According to r²SCAN+rVV10, a surface Ti atom (bonded to 5 N, and to C of the adsorbate; 0.1 Å above the adsorbate-free surface's top heavy atom) beside intact adsorbed pyridine on bare TiN(100) (coverage 0.86 per nm²) has a shortest Ti-N bond distance of 2.10 Å, a longest Ti–N bond length of 2.20 Å and a substrate–adsorbate bond distance d(Ti–C) of 2.26 Å.